{"compound": "Si28B6P4O75 model of BPSG with three B and two P for every 14 Si", "system": "reaction Si-O + HF → Si-F + H-O of one molecule with one Si-O bond, at the saddle point, for one site chosen for a low-lying TS (bond length 1.6 Å, attacked Si neighbors: 4 O, leaving O neighbors: 2 Si, Si–O–Si angle: 138°)", "method": "r²SCAN+rVV10", "remark": "the glass is a bond-switching model; the highest of 2 saddles", "partial-Hessian imaginary frequency (remaining host atoms fixed) [cm^-1]": 859, "distance between the attacked Si and the leaving O [Å]": 1.70, "separation between the Si under attack and the incoming molecule's F [Å]": 1.93, "internuclear distance r from the transferred H to the F of the attacking molecule [Å]": 1.21, "separation between the departing oxygen and the hydrogen being transferred [Å]": 1.22}
{"compound": "Si substituting for Cu at the coincidence interface of Al-terminated θ-CuAl2(001) with TiN(001)", "system": "interfacial solute density of one atom per 0.72 nm², 1:4 surface cells in coincidence at 0°, TiN side strained by 0.3% and 0.3%", "method": "r2SCAN meta-GGA", "remark": "this method missed its lab check; an idealized interface, with no sites tried inside the TiN", "solute-induced change in the work of separation per solute atom in the Rice-Wang model, solute on the CuAl2 side after fracture (negative = embrittling) [eV]": -0.38, "solute-induced change in the work of separation per unit area, with the solute left on the CuAl2 fracture surface [J/m2]": -0.08}
{"compound": "P42/nmc tetragonal Hf0.5Zr0.5O2 containing 12.5% lanthanum and 12.5% niobium on the metal sites", "system": "fully relaxed Hf12Zr12La4Nb4O64 supercell, one special quasi-random structure", "method": "r²SCAN+rVV10", "volume per cation [Å³]": 34.72}
{"compound": "Cu6 cluster adsorbed on clean RuO2(110)", "system": "lowest total energy among the structures sampled, no cluster-surface reaction", "method": "r²SCAN+rVV10", "remark": "this method missed its lab check; the slab's magnetism may be an artefact", "binding energy per atom relative to isolated adatoms (positive = bound) [eV]": 0.99, "energy to remove one atom from the cluster as an isolated adatom [eV]": 0.84, "ΔE per atom relative to bulk metal [eV]": 0.69, "average binding energy per atom of the supported cluster, free-atom reference (positive = bound) [eV]": 3.45, "energy cost of dividing into two surface-bound clusters with 4 and 2 atoms [eV]": 0.59, "energy cost of dividing into two surface-bound clusters with 3 and 3 atoms [eV]": 1.21}
{"compound": "Sc3PbB", "space_group": "Pm-3m", "system": "at the r2SCAN equilibrium geometry", "method": "r²SCAN + Boltzmann transport with a constant mean free path", "remark": "not checked against measurements", "orbital magnetoresistance with the field perpendicular to the current (three-axis average, field × mean free path = 100 T nm) [%]": 8.0, "orbital magnetoresistance with the field perpendicular to the current (three-axis average, field × mean free path = 1000 T nm) [%]": 160, "longitudinal orbital MR ratio [ρ(B) − ρ(0)]/ρ(0) at Bℓ = 100 T nm, three-axis mean [%]": 4.4, "longitudinal orbital MR ratio [ρ(B) − ρ(0)]/ρ(0) at Bℓ = 1000 T nm, three-axis mean [%]": 42}
{"compound": "the aqueous equilibrium [MoO2(OH)2(H2O)] + C6H5NO2 ⇌ [MoO2(C6H4NO2)(OH)(H2O)] + H2O", "system": "ligand, in any protonation state: picolinate", "method": "r²SCAN-D4/SMD//B3LYP-D4 with no outer waters", "remark": "not checked against measurements, and ωB97M-V/SMD's mean absolute error on binding constants is 8.1 log units", "decimal logarithm of the equilibrium constant K at 25 °C": 4.5}
{"compound": "pseudomorphic Al film on the bare Ta-terminated θ-TaN(0001) surface", "method": "RPBE", "remark": "the same calculation in r2SCAN+rVV10 missed its lab check on wetting", "formation energy per atom of monolayer 1 relative to the unstrained bulk metal (negative = wetting) [eV]": -0.87, "formation energy per atom of monolayer 2 relative to the unstrained bulk metal [eV]": -0.15, "formation energy per atom of monolayer 3 relative to the unstrained bulk metal [eV]": -0.03, "change in surface energy on adding the first monolayer, relative to the bulk metal [J/m2]": -1.89, "mean adatom binding energy in the first ML, gas-phase atom reference (positive = bound) [eV]": 4.03}
{"compound": "CH3CH2OH on Rh(111) with 9.9 preadsorbed CO per nm²", "system": "cell cross-section 1.01 nm^2", "method": "r²SCAN+rVV10//rev-vdW-DF2", "remark": "the same calculation in rev-vdW-DF2 missed its lab check on clean surfaces; the slab's lower magnetic state isn't used", "energy of adsorption (negative = exothermic) [eV]": -1.03, "coverage-induced change in adsorption energy from the clean surface (positive if weaker) [eV]": -0.08}